DFT results

Al2Ge2O7 [No. 15] by r²SCAN+rVV10 → ρ 4.14 g/cm³, energy above the lowest-energy combination of other phases 48 meV per atom, cohesive energy of the solid 5.75 eV atom⁻¹
Y4O [No. 15] by r²SCAN → ρ 4.24 g/cm³, energy above the lowest-energy combination of other phases 84 meV per atom, cohesive energy of the solid 5.07 eV atom⁻¹, electronic density of states at the Fermi level N(EF) 0.84 per eV per atom
CdI2-type silicon(IV) sulfide by AMSET without the carriers' screening of phonons (r²SCAN's bands fitted to HSE06's, with spin-orbit coupling) → AMSET-calculated electron mobility μe at 900 K 21 cm² V⁻¹ s⁻¹, maximum n-type power factor at 900 K (AMSET) 32.3 μW/(cm K²), n-type Seebeck coefficient S (10¹⁹ cm⁻³, 900 K, AMSET) -489 μV K⁻¹, peak n-type ZT at 900 K with an assumed lattice thermal conductivity 1.46, second-best-axis μn at 900 K computed with AMSET 30 cm² V⁻¹ s⁻¹, intrinsic electron–polar-phonon scattering rate at 900 K 174.7 per ps
GdNpTe4 [Imm2] by r²SCAN → atomic volume 31.7 Å³ per atom
ferroelectric barium aluminum oxide by r²SCAN with the gap of HSE06, with independent particles → film extinction coefficient at 193 nm 0.01, thin-film refractive index (n) at λ = 193 nm 1.95
Rb2Hg3Sn2S8 [No. 14] by r²SCAN+rVV10 → total magnetic moment per atom 0.00 μB per atom
YNi2Ga5 [Immm], (103) surface, no spin by r²SCAN → surface formation energy 1.09 J/m²
CaGe4O9 [No. 5] by r²SCAN+rVV10 → bulk modulus B 131 GPa
Cd3BeS4 [No. 121] by r²SCAN → fraction of the positive contribution to thermal expansion canceled by modes with negative Grüneisen parameters at 300 K (r2SCAN) 18 %, direction-averaged CLTE at 300 K (full QHA with r2SCAN) 6.2 ppm/°C, absolute difference between the r2SCAN mean linear thermal expansion coefficient at 300 K and 17 × 10⁻⁶/K 10.99 ppm/°C
TaSb3O7 [No. 1] by r²SCAN+rVV10 → ΔEf -1.90 eV atom⁻¹
Al2SiTe [No. 122] by derived from AMSET without the carriers' screening of phonons (r²SCAN's bands fitted to HSE06's, with spin-orbit coupling), and from the phonons' Boltzmann equation (r²SCAN) → figure of merit zT at 600 K and optimal hole doping, with κl scaled from its 300 K value 0.205
Ta2Sn [No. 139], (103) facet by r²SCAN+rVV10 → work function φ 4.46 eV
ReAlGe [P4/nmm] by r²SCAN → shear modulus 161 GPa, tensile modulus 383 GPa
Na2Ga2GeS6 [No. 43], (101) facet by r²SCAN+rVV10 → surface formation energy 0.50 J/m²
BaCu2GeS4 [No. 152], temperature: 600, bands: hse06, doping: 19 by Boltzmann transport with scattering in proportion to the density of states (r²SCAN's bands fitted to HSE06's, with spin-orbit coupling) → thermopower at n = 10¹⁹ cm⁻³ and T = 600 K with a scattering rate proportional to the density of states -206 μV K⁻¹, thermopower at 600 K for 10¹⁹ cm⁻³ hole doping with a scattering rate proportional to the density of states 352 μV K⁻¹
NiO [Fm-3m], start: HSE06 by spin-polarised G0W0@HSE06 → E(lowest unoccupied d) − E_CBM (G₀W₀/HSE06) 0.54 eV
monazite-type strontium selenate by r²SCAN → ΔEf -1.86 eV atom⁻¹ [measured: formation enthalpy = -1143 kJ/mol (298 K)]
MgBeTe2 [No. 122] by Boltzmann equation in the hybrid HSE06 → coherence fraction κC/κL at 300 K (HSE06, BTE) 0.62 %, max-to-min anisotropy ratio of the phonon thermal conductivity at 300 K from HSE06 BTE calculations 1.15, lattice thermal conductivity along the least conductive direction at 300 K (BTE, HSE06) 14.78 W/(m·K), mean frequency-normalised phonon linewidth at 300 K from HSE06 Boltzmann transport 0.45 %, average κL at 300 K (HSE06, BTE) 16.24 W/(m·K), orientation-averaged phonon thermal conductivity at 300 K for a crystallite size of 20 nm, calculated with the HSE06 hybrid functional 3.09 W/(m·K)
Ni4Rh [No. 87] by r²SCAN → ΔEf 0.00 eV atom⁻¹
CdMnSnO4 [No. 91] by r²SCAN+U → atomic volume 13.3 Å³ per atom
KAg3Al2 [No. 63] by r²SCAN → ρ 5.16 g/cm³, energy above the lowest-energy combination of other phases -27 meV per atom, cohesive energy of the solid 2.88 eV atom⁻¹, electronic density of states at the Fermi level N(EF) 0.24 per eV per atom
Na2HgSnS4 [No. 82] by HSEsol (remark: without LO-TO splitting) → top zone-centre optical mode 359 cm-1
Ti3Cu4Ga4 [Immm] by r²SCAN → shear modulus 60 GPa, tensile modulus 156 GPa
K2MnCr2Se6 [C2/m], (001) surface by r²SCAN → ionisation energy 1.36 eV